Computed values

| Crystal | Space group | Case | Method | Result |
|---|---|---|---|---|
| Rb3Na2NpO6 | C2/m | 237Np Mössbauer spectrum | r2SCAN meta-GGA | isomer shift against NpAl2 (Np) -81 mm/s; quadrupole coupling (Np) 5.72 mm/s; field gradient Vzz (Np) 2.92 ×10²¹ V/m²; field gradient's asymmetry (Np) 0.35 |
| Yb2NpO6 | P42/mnm | 237Np Mössbauer spectrum | r2SCAN meta-GGA | isomer shift against NpAl2 (Np) -60 mm/s |
| NpNbO4 | C2/c | 237Np Mössbauer spectrum | r2SCAN meta-GGA | isomer shift against NpAl2 (Np) 28 mm/s |
| PbNpF6 | Fm-3m | 237Np Mössbauer spectrum | r2SCAN meta-GGA | isomer shift against NpAl2 (Np) -5 mm/s; quadrupole coupling (Np) 0.00 mm/s |
| NpNi2Si2 | I4/mmm | 237Np Mössbauer spectrum | r2SCAN meta-GGA | isomer shift against NpAl2 (Np) 7 mm/s |
| CdScNpO6 | P-31c | 237Np Mössbauer spectrum | r2SCAN meta-GGA | isomer shift against NpAl2 (Np) -81 mm/s; quadrupole coupling (Np) 65.92 mm/s; field gradient Vzz (Np) 33.7 ×10²¹ V/m²; field gradient's asymmetry (Np) 0.00 |
| Rb2NpS2Cl2 | I4/mmm | 237Np Mössbauer spectrum | r²SCAN+rVV10 | isomer shift against NpAl2 (Np) -3 mm/s |
| SrPdNpSe3 | P21/m | 237Np Mössbauer spectrum | r²SCAN+rVV10 | isomer shift against NpAl2 (Np) 14 mm/s |
| NaMgNpCl6 | P-31c | 237Np Mössbauer spectrum | r2SCAN meta-GGA | isomer shift against NpAl2 (Np) 30 mm/s |
| Na3NpPu2Se6 | C2/m | 237Np Mössbauer spectrum | r²SCAN+rVV10 | isomer shift against NpAl2 (Np) 22 mm/s |
| Na3CeNp2N6 | C2/m | 237Np Mössbauer spectrum | r2SCAN meta-GGA | isomer shift against NpAl2 (Np) -36 mm/s |
| Cs2Rb3NpO6 | C2/m | 237Np Mössbauer spectrum | r2SCAN meta-GGA | isomer shift against NpAl2 (Np) -80 mm/s; quadrupole coupling (Np) -11.14 mm/s; field gradient Vzz (Np) -5.69 ×10²¹ V/m²; field gradient's asymmetry (Np) 0.08 |